DFT results

- rhombohedral LaBaHOF$_2$ (R$\bar{3}$m): HSE06 calculated direct gap E$_g$^dir 5.24 eV, calculated E$_g$ (with SOC) 4.92 eV
- rhombohedral InZn$_4$Na$_3$F$_{12}$ (R3): HSE06 calculated direct gap E$_g$^dir 4.98 eV, calculated E$_g$ (with SOC) 4.73 eV
- KCaGd2ScHfO8 (P-421m): HSE06 calculated direct gap E$_g$^dir 4.70 eV
- tetragonal PtSr$_2$O$_4$ (I4$_1$/acd): HSE06 calculated direct gap E$_g$^dir 2.05 eV, calculated E$_g$ (with SOC) 1.89 eV
- Rb18Ti4O17 (P-1): HSE06 calculated direct gap E$_g$^dir 2.04 eV
- K8Tl3MgTaO3F12 (I4mm): r²SCAN calculated direct gap E$_g$^dir 3.38 eV
- K5V2O6(O2)3 (P1): r²SCAN calculated direct gap E$_g$^dir 0.61 eV
- cubic GeAs$_2$O$_7$ (Pa$\bar{3}$): HSE06 calculated direct gap E$_g$^dir 4.31 eV, calculated E$_g$ (with SOC) 4.31 eV